First-principles data

## orthorhombic Ni2 Si1 (Pnma, #62), (111) facet, outer planes as cut: Si/Si/Ni/Ni at depths of 0.0/0.2/0.8/0.9 Å, axes: 5.0 × 3.7 × 7.0 Å
optB88-vdW//rev-vdW-DF2 results
remark: not checked against measurements
surface energy (at mid-range chemical potentials): 2.10 J/m²

## amorphous SiO2 with 4.1 OH per nm², butylsilane adsorbed, 1.45 nm² cell
ωB97M-V//r²SCAN+rVV10 results
remark: not checked against measurements; one patch of a glass that a learned potential made; the slab has a lower form
molecular adsorption energy (negative if bound): -0.77 eV

## gas-phase reaction Al(CH3CH(CH2)CH3)Br2 → Al(CH3CHCH2)Br2 + CH3
CCSD(T)//PBE0-D3(BJ) results
remark: not checked against measurements
reaction enthalpy at 298 K: 330.2 kJ/mol

## wurtzite GaN, Ir atom occupying a Ga lattice site, spin-polarized, total moment 2 μB at charge state 0 and 3 μB at charge state -1
DD-r²SCAN + one-dimensional multiphonon theory with HSE06 coupling results
remark: such values missed their lab check badly, and real capture can be far faster
direct multiphonon capture cross-section at 300 K (electron capture at charge 0): 1.7e-15 cm²

## hydrogenated amorphous silicon nitride (SiN:H) with 20% H (modelled as Si44N62H26), one NO molecule
r²SCAN+rVV10 results
remark: not checked against measurements; the glass is a bond-switching model; the search can miss sites where the gas takes an electron or reacts; for the intact gas, which may also react with the glass; in some cells the gas is partly an ion, which semilocal DFT favours, or the gas reacts beyond the saddle, or some of the gas's spin passes to the glass
barrier to permeation (highest point of the easiest path through the glass, relative to the free gas, median over 5 cells): 1.83 eV
barrier to permeation with zero-point energy (highest point of the easiest path through the glass, relative to the free gas, median over 5 cells): 1.90 eV

## monoclinic ZrO2 (P21/c), Fe on Zr's site, charge +2, spin 3, about C1 symmetry, nucleus: Zr with 7 O at 2.04 to 2.28 Å, 3.13 Å from the atom with the most spin
r²SCAN on HSE06 geometries results
remark: not checked against measurements
quadrupole coupling eQVzz/h of ⁹¹Zr: -22.0 MHz

## W (Im-3m), Ru on W's site at the 1/2⟨111⟩ 71° mixed dislocation, Burgers vector 1/2⟨111⟩, line along ⟨111⟩, glide plane (110), one defect per 8.2 Å of line
r²SCAN on PBEsol geometries results
remark: this method missed its lab check
binding energy to the dislocation (positive if they attract): 1.13 eV

## CH adsorbed on the Co/Si-terminated CoSi(100) surface
RPBE//rev-vdW-DF2 results
remark: the same calculation in rev-vdW-DF2 missed its lab check
formation energy (against CH4(g) and H2(g)): 1.71 eV